Simulation summary

Compound; Functional; Interface separation energy [J/m^2]; Closest atomic contact across the interface [Å]; Interface dipole [eV]
PbS(100) on K2PtCl6(100); r2SCAN+rVV10; 0.20; 3.29; 0.21